DFT results

| compound | space group | method | result |
|---|---|---|---|
| InGa2P3 | C2/m | r2SCAN meta-GGA | volume per atom 22.0 Å³ per atom |
| half-Heusler TiPtGe | - | PBEsol+DMFT | largest paramagnetic-state d-shell local moment at long times 0.000 μ_B; largest unscreened (instantaneous) d-shell local moment 1.574 μ_B |